{"formula": "SrCa2Bi2", "sg": "P-3m1", "xc": "r²SCANh", "formation energy per atom [eV per atom]": -1.14}
{"formula": "Ca3SnI8", "sg": "R-3m", "xc": "r²SCAN+rVV10", "formation energy per atom [eV per atom]": -1.52}